Computed values

r²SCAN run on a-InZnO (In:Zn = 1:5), Zn atom (neighbours O at 1.93, 1.94 and 2.02 Å; H at 1.71 Å; nearest metal Zn at 2.73 Å; 1.71 Å from the defect) at an O vacancy holding one H (charge +1; as H on metal; the missing O was bonded to 4 Zn; nearest metals Zn at 1.9 Å, Zn at 2.0 Å, Zn at 2.1 Å, Zn at 2.1 Å and Zn at 3.5 Å) (remark: not checked against measurements; a learned potential made the glass; without the cell's charged background, about 0.2 eV higher per unit of positive charge; with the core hole its sign may differ) finished: initial-state Zn 1s core-level binding energy shift relative to the Zn average in the defect-free film = 0.55 eV, Zn 1s BE shift (initial state only, same atom, defective minus pristine) = 0.89 eV
r²SCAN run on amorphous Ga-Zn oxide (Ga:Zn = 1:5), Zn atom (bonded to 4 O; 3.95 Å from the defect) at interstitial H (charge +1; as a hydroxyl; nearest metals Zn at 2.4 Å, Ga at 2.5 Å, Zn at 2.6 Å, Zn at 2.6 Å and Zn at 2.8 Å) (remark: not checked against measurements; a learned potential made the glass; includes a lasting rearrangement of the glass; without the cell's charged background, about 0.2 eV higher per unit of positive charge; with the core hole its sign may differ) finished: initial-state Zn 1s core-level binding energy shift relative to the Zn average in the defect-free film = -0.08 eV, Zn 1s BE shift (initial state only, same atom, defective minus pristine) = -0.06 eV
r²SCAN run on a-GaZnO (Ga:Zn = 1:2), Zn atom (bonded to 4 O; 3.59 Å from the defect) at an O vacancy (charge 0; the missing O was bonded to 1 Ga and 3 Zn; nearest metals Zn at 1.4 Å, Ga at 1.7 Å, Zn at 1.9 Å, Zn at 2.4 Å and Zn at 3.4 Å) (remark: not checked against measurements; a learned potential made the glass; with the core hole its sign may differ) finished: initial-state Zn 1s core-level binding energy shift relative to the Zn average in the defect-free film = 0.02 eV, Zn 1s BE shift (initial state only, same atom, defective minus pristine) = -0.07 eV
r²SCAN run on amorphous InGaZnO_x (In/Ga/Zn molar ratio 1/4/1), Zn atom (bonded to 4 O; 2.09 Å from the defect) at an O vacancy (charge +2; the missing O was bonded to 2 Ga and 1 Zn; nearest metals Ga at 1.9 Å, Zn at 2.1 Å, Ga at 2.6 Å, Ga at 3.4 Å and Ga at 3.4 Å) (remark: not checked against measurements; a learned potential made the glass; includes a lasting rearrangement of the glass; without the cell's charged background, about 0.2 eV higher per unit of positive charge; with the core hole its sign may differ) finished: initial-state Zn 1s core-level binding energy shift relative to the Zn average in the defect-free film = 0.22 eV, Zn 1s BE shift (initial state only, same atom, defective minus pristine) = 0.34 eV